Simulation summary

With r2SCAN-D4/SMD//B3LYP-D4, we obtain for Ge–O bond cleavage in GeH2(SiH3)-OH (a cluster model of SiGe) by H3PO4 in aqueous solution (3 extra explicit H2O, [etchant] = 1 M, associative pathway) (remark: this method missed its lab check) a ΔG(separated reactants → reactant complex) at 25 °C of 11.7 kJ/mol, a ΔG_TS1 referenced to the separate reactants (Ge–O bond making and H transfer, T = 25 °C) of 42.0 kJ/mol, a ΔG(separated reactants → intermediate adduct) at 25 °C of 11.1 kJ/mol and a relative Gibbs energy of the post-reaction complex (25 °C, separated reactants as zero) of -6.3 kJ/mol.
Calculations on the aqueous-phase reaction of H3PO4 with Si(SiH3)2(OH)-SiH3 (Si cluster model) that breaks the Si-Si bond (explicit solvation by 3 extra waters, 1 molar etchant, direct channel, not via an adduct) with ωB97M-V/C-PCM//B3LYP-D4 (remark: this method missed its lab check) yield a ΔG(separated reactants → reactant complex) at 25 °C of 16.1 kJ/mol, a Gibbs energy of the transition state relative to the separated reactants (Si-O forms, Si-Si breaks and H transfer, 25 °C) of 127.6 kJ/mol and a relative Gibbs energy of the post-reaction complex (25 °C, separated reactants as zero) of -73.4 kJ/mol.
Calculations on the aqueous-phase reaction of HF with SiH(SiH3)2-SiH3 (Si cluster model) that breaks the Si-Si bond (explicit solvation by 3 extra waters, 1 molar etchant, direct channel, not via an adduct) with LC-ωPBE-D3(BJ)/SMD//B3LYP-D4 (remark: this method missed its lab check) yield a ΔG(separated reactants → reactant complex) at 25 °C of 30.4 kJ/mol, a Gibbs free energy of the transition state (Si–F formation, Si–Si cleavage and 3 H transfers) relative to the separated reactants at 25 °C of 132.0 kJ/mol and a relative Gibbs energy of the post-reaction complex (25 °C, separated reactants as zero) of -24.2 kJ/mol.
Calculations on the aqueous cleavage of the As-O bond of As(OH)2-OAs(OH)2 (a cluster model of the native oxide of a III-V compound of As) by HCl (3 additional explicit water molecules, 1 M preassociated etchant, direct pathway without adduct formation) with PBE0-D3(BJ)/SMD//B3LYP-D4 (remark: this method missed its lab check) yield a ΔG(separated reactants → reactant complex) at 25 °C of 7.7 kJ/mol, a ΔG‡ relative to separated reactants (As-Cl forming, As-O breaking, H transfer, 25 °C) of 44.9 kJ/mol and a relative Gibbs energy of the post-reaction complex (25 °C, separated reactants as zero) of 5.3 kJ/mol.
With PBE0-D3(BJ)/SMD//B3LYP-D4, we obtain for the aqueous reaction between the OH⁻ anion and SiH2F-H that breaks the Si–H bond (3 extra explicit H2O, [etchant] = 1 M, associative pathway) (remark: this method missed its lab check) a ΔG(separated reactants → reactant complex) at 25 °C of 33.1 kJ/mol, a ΔG(separated reactants → intermediate adduct) at 25 °C of -18.2 kJ/mol, a free energy of the second transition state (Si–H bond breaking with 2 hydrogen transfers) with respect to the isolated reactants at 25 °C of 30.2 kJ/mol and a relative Gibbs energy of the post-reaction complex (25 °C, separated reactants as zero) of -93.4 kJ/mol.
Calculations on the aqueous cleavage of the Si-O bond of SiF3-OSO2OH (a cluster model of SiO2 in sulfuric acid) by OH⁻ (3 extra explicit H2O, [etchant] = 1 M, associative pathway) with r2SCAN-D4/SMD//B3LYP-D4 (remark: this method missed its lab check) yield a ΔG(separated reactants → reactant complex) at 25 °C of -135.2 kJ/mol, a free-energy difference at 25 °C (first intermediate, an adduct, minus separated reactants) of -167.6 kJ/mol, a Gibbs free energy of the second transition state (H transfer) relative to the separated reactants at 25 °C of -155.7 kJ/mol, a Gibbs free energy change from the separated reactants to the second intermediate, an adduct, at 25 °C of -177.4 kJ/mol, a G_rel of the 3rd TS (Si-O bond-breaking step, T = 25 °C, zero at isolated reactants) of -158.5 kJ/mol and a relative Gibbs energy of the post-reaction complex (25 °C, separated reactants as zero) of -181.0 kJ/mol.
Calculations on H3PO4-induced Zr–O bond scission in Zr(OH)3-OSi(OH)3 (a cluster representing zirconium silicate) in water (3 additional explicit water molecules, 1 M etchant, pathway in which the metal first binds the incoming group) with LC-ωPBE-D3(BJ)/SMD//B3LYP-D4 (remark: this method missed its lab check; includes the metal's uptake of water; the metal may hold too few waters; forms with a further bridge, which can be much lower, were left out) yield a ΔG(separated reactants → reactant complex) at 25 °C of -63.3 kJ/mol, a G(TS1) − G(separated reactants) for Zr–O formation at 25 °C of -25.2 kJ/mol, a ΔG of the first intermediate (bond unbroken, new non-aqua ligand on the metal) vs. separated reactants at 25 °C of -82.2 kJ/mol, a Gibbs free energy of the second intermediate (bond intact, new non-water ligand on the metal) relative to the separated reactants at 25 °C of -45.2 kJ/mol, a G_rel of the 3rd TS (Zr-O bond-breaking step, T = 25 °C, zero at isolated reactants) of -29.8 kJ/mol and a relative Gibbs energy of the post-reaction complex (25 °C, separated reactants as zero) of -47.3 kJ/mol.
With LC-ωPBE-D3(BJ)/SMD//B3LYP-D4, we obtain for the aqueous cleavage of the Si-Si bond of Si(OSiH3)2(SiH3)-SiH3 (a cluster model of silicon under its native oxide) by F⁻ (3 extra explicit H2O, [etchant] = 1 M, associative pathway) (remark: this method missed its lab check) a ΔG(separated reactants → reactant complex) at 25 °C of 34.9 kJ/mol, a free-energy difference at 25 °C (first intermediate, an adduct, minus separated reactants) of 36.6 kJ/mol, a ΔG(TS2, Si–Si cleavage) vs. separated reactants at 25 °C of 68.1 kJ/mol, a Gibbs energy of the 2nd intermediate with respect to the infinitely separated reactants at 25 °C (bond ruptured, new group attached to the centre) of 64.5 kJ/mol, a Gibbs free energy of TS3 (H transfer) relative to the separated reactants at 25 °C of 76.2 kJ/mol and a relative Gibbs energy of the post-reaction complex (25 °C, separated reactants as zero) of -71.2 kJ/mol.
Calculations on the aqueous cleavage of the Al-N bond of [Al(OH)3-NH2]⁻ (a cluster model of AlN in an alkali) by H2O2 (keeping its O-O bond) (3 further explicit waters, etchant at 1 mol/L, a path on which the metal first binds the new group) with PBE0-D3(BJ)/SMD//B3LYP-D4 (remark: this method missed its lab check; includes the metal's uptake of water; the metal may hold too few waters) yield a ΔG(separated reactants → reactant complex) at 25 °C of -56.8 kJ/mol, a G(TS1) − G(separated reactants) for Al–O formation at 25 °C of -17.5 kJ/mol, a G(intermediate) − G(separated reactants) at 25 °C (bond intact, new non-aqua ligand on the metal) of -57.9 kJ/mol, a free energy of the second transition state (Al–N bond breaking) relative to the isolated reactants at 25 °C of -43.9 kJ/mol and a relative Gibbs energy of the post-reaction complex (25 °C, separated reactants as zero) of -68.3 kJ/mol.
Calculations on Si–N bond cleavage in the silicon nitride cluster model Si(NH2)3-NH2 by F⁻ with NH4⁺ in aqueous solution (1 M pre-complexed etchant, +3 explicit H2O, associative route) with ωB97M-V/SMD//B3LYP-D4 (remark: this method missed its lab check) yield a ΔG(separated reactants → reactant complex) at 25 °C of 19.0 kJ/mol, a G(TS1) − G(separated reactants) for Si–F formation at 25 °C of 38.3 kJ/mol, a free-energy difference at 25 °C (first intermediate, an adduct, minus separated reactants) of -12.6 kJ/mol, a Gibbs free energy change from the separated reactants to the second intermediate, an adduct, at 25 °C of -11.6 kJ/mol, a free energy of the second transition state (Si–N bond breaking) relative to the isolated reactants at 25 °C of 0.7 kJ/mol and a relative Gibbs energy of the post-reaction complex (25 °C, separated reactants as zero) of -52.6 kJ/mol.
Calculations on Si–Si bond oxidation by H2O2 in water (SiH(GeH3)2-SiH3 cluster model of SiGe) (3 extra explicit waters, c(etchant) = 1 mol/L, oxidation in one step) with r2SCAN-D4/SMD//B3LYP-D4 (remark: this method missed its lab check) yield a ΔG(separated reactants → reactant complex) at 25 °C of 29.7 kJ/mol, a Gibbs energy of the transition state relative to the separated reactants (2 Si-O bonds form, Si-Si breaks, O-O breaks and 4 H transfers, 25 °C) of 88.8 kJ/mol and a relative Gibbs energy of the post-reaction complex (25 °C, separated reactants as zero) of -443.9 kJ/mol.
With r2SCAN-D4/SMD//B3LYP-D4, we obtain for the aqueous cleavage of the Si-H bond of Si(OSiH3)3-H (a cluster model of silicon's native oxide) by water (helped by F⁻) (3 extra explicit H2O, [etchant] = 1 M, associative pathway) (remark: this method missed its lab check) a ΔG(separated reactants → reactant complex) at 25 °C of 36.0 kJ/mol, a ΔG_TS1 referenced to the separate reactants (Si–O bond making and H transfer, T = 25 °C) of 63.2 kJ/mol, a ΔG(separated reactants → intermediate adduct) at 25 °C of 51.6 kJ/mol, a Gibbs free energy ΔG at 25 °C of the second transition state, in which the Si–H bond breaks and hydrogen is transferred, referenced to infinitely separated reactants of 71.2 kJ/mol and a relative Gibbs energy of the post-reaction complex (25 °C, separated reactants as zero) of -74.3 kJ/mol.
Calculations on the aqueous cleavage of the Sn-O bond of Sn(OH)3-OSn(OH)3 (a cluster model of SnO2) by HF (1 further explicit water, etchant at 1 mol/L, a path on which the metal first binds the new group) with PBE0-D3(BJ)/SMD//B3LYP-D4 (remark: this method missed its lab check; includes the metal's uptake of water; the metal may hold too few waters; forms with a further bridge, which can be much lower, were left out) yield a ΔG(separated reactants → reactant complex) at 25 °C of -4.7 kJ/mol, a ΔG_TS1 referenced to the separate reactants (Sn–F bond making and H transfer, T = 25 °C) of 4.0 kJ/mol, a G(intermediate) − G(separated reactants) at 25 °C (bond intact, new non-aqua ligand on the metal) of -50.2 kJ/mol, a free energy of the second transition state (Sn–O bond breaking) relative to the isolated reactants at 25 °C of -2.8 kJ/mol and a relative Gibbs energy of the post-reaction complex (25 °C, separated reactants as zero) of -5.7 kJ/mol.
With r2SCAN-D4/SMD//B3LYP-D4, we obtain for the aqueous cleavage of the Si-C bond of Si(OH)3-CH2NH2 (a cluster model of a low-k film, as made or after a plasma) by water (pure water, 3 explicit water molecules added, via the associative pathway) (remark: this method missed its lab check) a ΔG(separated reactants → reactant complex) at 25 °C of -10.8 kJ/mol, a G(TS1) − G(separated reactants) for Si–O formation at 25 °C of 40.2 kJ/mol, a ΔG(separated reactants → intermediate adduct) at 25 °C of 15.2 kJ/mol, a Gibbs free energy of TS2 (Si–C bond cleavage with H transfer) relative to the separated reactants at 25 °C of 93.8 kJ/mol and a relative Gibbs energy of the post-reaction complex (25 °C, separated reactants as zero) of -121.2 kJ/mol.
Calculations on Si–O bond scission in Si(CH3)2(OH)–OSiH3 (low-k SiCOH cluster model) by HF together with H3O⁺ in water (3 additional explicit water molecules, 1 M preassociated etchant, direct pathway without adduct formation) with ωB97M-V/SMD//B3LYP-D4 (remark: this method missed its lab check) yield a ΔG(separated reactants → reactant complex) at 25 °C of 23.5 kJ/mol, a ΔG‡ relative to separated reactants (Si–F forming, Si–O breaking, 3 H transfers, 25 °C) of 80.2 kJ/mol and a relative Gibbs energy of the post-reaction complex (25 °C, separated reactants as zero) of 10.0 kJ/mol.
With PBE0-D3(BJ)/SMD//B3LYP-D4, we obtain for NH3-promoted Si–N hydrolysis of the silicon nitride model cluster Si(NH2)3-NHSiH3 in water (3 extra explicit H2O, [etchant] = 1 M, associative pathway) (remark: this method missed its lab check) a ΔG(separated reactants → reactant complex) at 25 °C of 10.4 kJ/mol, a ΔG(separated reactants → intermediate adduct) at 25 °C of 57.1 kJ/mol, a Gibbs energy of the Si–N cleavage/H-transfer transition state TS2 at 25 °C relative to the reactants at infinite separation of 55.2 kJ/mol and a relative Gibbs energy of the post-reaction complex (25 °C, separated reactants as zero) of -32.0 kJ/mol.